With HSE06 on r2SCAN geometries, we obtain for an O atom (bonded to 3 Ga at 1.84 to 1.89 Å) in amorphous Ga-Zn oxide (Ga:Zn = 5:1) (defect-free, quenched sample 1) (remark: such values missed their lab check; a learned potential made the glass) a quadrupole coupling C_Q of ¹⁷O of 5.20 MHz.

Calculations on the adsorbed product of the step O-SiH(NMe2)2* + H2O → O-SiH(NMe2)(OH)* + HNMe2 (earlier: SiH(NMe2)3 binds at O-H and loses NMe2 as HNMe2) on α-cristobalite SiO2(101) with 4.9 single silanols per nm² (coverage 0.61 per nm²) with r2SCAN on r2SCAN+rVV10 geometries (remark: the product may have lower forms) yield a shift of the vacuum level by the adsorbate (relative to the adsorbate-free surface) of -0.28 eV.

Calculations on an O atom (bonded to 1 H at 0.97 Å, 1 Zn at 1.98 Å and 1 Hf at 2.24 Å; bonded to the added H; 1.2 Å into the amorphous InGaZn4O7 from the interface) at an O vacancy with added NH (charge +4; 0.4 Å into the amorphous InGaZn4O7 from the interface) in a stack of amorphous HfO2/amorphous InGaZn4O7 heterostructure with PBEsol ΔSCF on HSE06 geometries (remark: atoms' shifts narrowly missed their lab check; one small model of the interface; includes a wider rearrangement of the stack; atoms move off their sites; the passivant doesn't stay bonded at the defect) yield a core-level O 1s binding-energy shift (relative to the mean line inside the amorphous InGaZn4O7 without the defect) of 2.01 eV, an initial-state part of the O 1s shift (relative to the mean line inside the amorphous InGaZn4O7 without the defect) of 1.24 eV and a final-state (screening) part of the O 1s shift (relative to the mean line inside the amorphous InGaZn4O7 without the defect) of 0.77 eV.

With HSE06 (relaxed in HSE06), we obtain for F on O's site in amorphous In-Ga-Zn oxide (In:Ga:Zn = 3:1:2) (at an O site originally bonded to In at 2.09 Å, In at 2.10 Å, In at 2.15 Å, Fermi level at the conduction band minimum, against ½F2 and ½O2) (remark: a learned potential made the glass; not checked against measurements; one site in one model) a formation energy (charge +1) of -0.99 eV.

Calculations on a Br atom (bonded to Hf, and to 2 W of the surface; one of 2 alike) of intact adsorbed HfBr4 on bare W(110) (coverage 0.88 per nm²) with r2SCAN ΔSCF on r2SCAN+rVV10 geometries (remark: its lab check passed, but had no case like this; at best metastable, as a reacted form is lower) yield a core-level Br 3d5/2 binding energy (from the Fermi level, calibrated to one measured line) of 69.76 eV.

With HSE06 on r2SCAN geometries, we obtain for an added Na atom in a-SiO2 (charge state +1, EF at midgap, averaged over the lowest-energy site of each cell) (remark: not checked against measurements; a learned potential made the glass) a solution energy (against a free Na atom) of -2.98 eV.

Calculations on the gas-phase reaction Co(iPr-amd)2 → CoH(iPr-amd) + CH3CH(CH3)NC(CH3)NC(CH3)CH3 (iPr-amd: N,N'-diisopropylacetamidinate) with transition-state theory on ωB97M(2)//PBE0-D3(BJ) with Lindemann falloff (remark: the same calculation in ωB97M-V missed its lab check on main-group rates; the saddle lies below the separated products) yield a log10 of the rate constant in s⁻¹ (300 °C, in 100 Pa of N2) of -2.5.

Calculations on the complex formed by a Mg-on-In substitution and a F-on-O substitution in bixbyite indium oxide (charge +1, spin 1/2, on the In site with 6 O at a mean 2.18 Å, about C1 symmetry, nucleus: Mg with 5 O at 2.07 to 2.22 Å and 1 F at 2.14 Å, part of the defect, 2.22 Å from the atom with the most spin) with HSE06 hybrid DFT (remark: the isotropic part lacks core polarization) yield a principal ²⁵Mg hyperfine value (smallest in size) of 1.31 MHz, a principal ²⁵Mg hyperfine value (middle in size) of 1.96 MHz and a principal ²⁵Mg hyperfine value (largest in size) of 1.97 MHz.

With RPBE on r2SCAN+rVV10 geometries, we obtain for one Ga atom on a freestanding ML h-BN membrane with a single B-site vacancy (V_B) (remark: not checked against measurements; leaving the opening costs more) a barrier to pass through the sheet from where it lands of 0.72 eV.

With ωB97M-V//r2SCAN+rVV10, we obtain for an inhibitor layer of butanal (bound by butanal + H* → C4H9O*) on hydroxylated ZrO2(-111) in the monoclinic phase, with 4.5 bridging OH/nm² (1.33 nm² surface unit cell) (remark: r2SCAN+rVV10 missed its lab check on layers' densities and losses) a saturation coverage (until sites run out or further molecules gain over 0.5 eV less than the first) of 3.0 molecules per nm².

Calculations on NaIrO3 in Cmcm (r2SCAN structure, axes a < c < b) with HSE06 + Boltzmann transport with a constant relaxation time (remark: the same calculation in r2SCAN missed its lab check on Hall coefficients for a constant mean free path; so anisotropic that a polycrystal's value can lie far from the mean; numerically unsure, as it hardly conducts in one direction) yield an ordinary weak-field Hall coefficient at 295 K (negative if electron-like) (field along a) of -3.76 ×10⁻¹⁰ m³/C, an ordinary weak-field Hall coefficient at 295 K (negative if electron-like) (field along b) of -1.44 ×10⁻¹⁰ m³/C, an ordinary weak-field Hall coefficient at 295 K (negative if electron-like) (field along c) of 2.82 ×10⁻¹⁰ m³/C and an ordinary weak-field Hall coefficient at 295 K (negative if electron-like) (averaged over directions) of -0.792 ×10⁻¹⁰ m³/C.

Calculations on Mo(110) with 25% of its top-layer atoms replaced by Ti with RPBE (remark: the added element's arrangement is assumed) yield a work function of 4.35 eV.

Calculations on an extra H atom at an interstitial site in a stack of amorphous HfO2 between TaN(001) electrodes (electrode side of interface 1, 3.2 Å from the interface, 8.0×10¹³ /cm²) with LAK (remark: one site in one model; includes a wider rearrangement of the stack; not checked against measurements) yield a formation energy at the electrode's Fermi level (against H2 molecules) of 1.57 eV.

With optB88-vdW//rev-vdW-DF2, we obtain for the reaction CH2CH* → CH2C* + H* on Si/Ti-terminated C54-TiSi2(131) (axes a < b < c) (remark: not checked against measurements) a reaction energy (each species adsorbed separately) of 0.22 eV.

With r2SCAN+rVV10, we obtain for the reaction O(surface) + H2S(g) → S(surface) + H2O(g) on initially bare amorphous HfO2, after replacing 7.5 O per nm² by S (1.20 nm² cell) (remark: not checked against measurements; a rebuilt layer, which a real surface needn't reach; one patch of a glass that a learned potential made; the slab may be too thin) a mean reaction energy (from zero up to this coverage) of 0.39 eV and a mean reaction energy (from 5.0 per nm² up to this coverage) of 0.87 eV.

Calculations on an antiparallel bilayer of WSi2N4 on MoSi2N4 in AbBcBbA BaAcAaB stacking (sites lettered from the bottom, anions in capitals, strained to a common lattice) with rev-vdW-DF2 (remark: not checked against measurements) yield an electrostatic potential step (vacuum above minus below) of 0.8 mV, an interlayer shear mode of rigid layers of 22.3 cm-1 and an interlayer breathing mode of rigid layers of 31.6 cm-1.

Calculations on an extra La atom in hydrogenated amorphous silicon nitride (SiN:H) with 20% H (charge +2, Fermi level at mid-gap, mean over cells' lowest sites) with r2SCAN meta-GGA (remark: not checked against measurements; the glass is a bond-switching model; charge or spin leaves the guest in some cells; the guest binds to a flaw of the glass in some cells) yield a solution energy (against bulk La) of -0.96 eV and a solution energy (against a free La atom) of -4.89 eV.

Calculations on an extra Hf atom in amorphous Ta4N5 (relaxed from the largest voids, mean over sites) with r2SCAN meta-GGA (remark: a learned potential made the glass) yield a Bader charge of Hf (at the easiest hop's saddle) of 1.92 e, a Bader volume of Hf (at the easiest hop's saddle) of 13.0 Å³, a magnetic moment of Hf (at the easiest hop's saddle) of 0.0 μB and a distance from Hf to its nearest atom (at the easiest hop's saddle) of 2.08 Å.

With HSE06 ΔSCF on r2SCAN+rVV10 geometries, we obtain for an O atom (in CH3O; bonded to C, and to Ga of the surface; accepting an H bond from O) of reacted MeOH (split into CH3O (on Ga) and H (on O)) on amorphous InGaZnO4 bearing 6.9 OH groups per square nanometer (adsorbed at an areal density of 0.86/nm²) (remark: not checked against measurements; one small patch, and a learned potential made the glass; the surface is metastable, as it has a lower form; other products may be lower) a core-level O 1s binding-energy shift (relative to O bonded to H and C in gaseous MeOH) of -3.10 eV.

Calculations on MgO(100), initially unterminated, after 5.7 O/nm² were exchanged for 2 Cl each (surface unit cell of 1.41 nm²) with rev-vdW-DF2//r2SCAN+rVV10 (remark: a rebuilt layer, which a real surface needn't reach) yield a shift of the vacuum level from the unmodified surface (against the potential deep in the slab) of 1.80 eV.

With harmonic transition-state theory on rev-vdW-DF2, we obtain for the reaction TiCpCl3* + Al* → TiCpCl2* + AlCl* on Al-terminated Al3Ti(110) (remark: this method missed its lab check on barriers; a lower path, on which other bonds change too, may exist; a lower minimum lies just before the saddle) a log10 of the forward rate constant in s⁻¹ (200 °C, per site at unit coverages) of 7.3, a log10 of the forward rate constant in s⁻¹ (300 °C, per site at unit coverages) of 8.1 and a log10 of the forward rate constant in s⁻¹ (400 °C, per site at unit coverages) of 8.7.

With r2SCAN+rVV10//rev-vdW-DF2, we obtain for a (211)-oriented surface of Al3Ta (tantalum trialuminide) in I4/mmm (outer planes as cut: Al/Al/Ta/Al at depths of 0.0/0.4/0.8/1.3 Å, axes: 3.8 × 3.8 × 8.6 Å) (remark: not checked against measurements) a surface energy (at mid-range chemical potentials) of 2.49 J/m2.

Calculations on interfacial Cl at coincident Mo(110)/w-AlN(000-1) (N-terminated) (A = 0.84 nm² per solute, coincidence lattice of 6:5 surface meshes, azimuthal rotation 19.5°, AlN strained by 1.4% and -0.6%) with GGA-PBEsol (remark: the same calculation in r2SCAN missed its lab check; an idealized interface, with no sites tried inside the AlN; includes a transfer of charge that parted faces wouldn't have) yield a Rice-Wang change in the work of separation per solute atom (negative if embrittling) (solute on the AlN fracture surface) of -1.75 eV.

Calculations on an O atom (bonded to 1 In, 1 Ga and 1 Zn; 2.92 Å from the defect) at an O vacancy holding two H (charge 0; as two H on metals; the missing O was bonded to 2 In and 1 Ga; nearest metals Ga at 1.8 Å, In at 2.1 Å, Zn at 3.0 Å, In at 3.2 Å and Zn at 3.4 Å) in amorphous In-Ga-Zn-O (In:Ga:Zn = 5:1:6) with HSE06 on r2SCAN geometries (remark: such values missed their lab check; a learned potential made the glass; includes a lasting rearrangement of the glass) yield a quadrupole coupling C_Q of ¹⁷O of 4.93 MHz.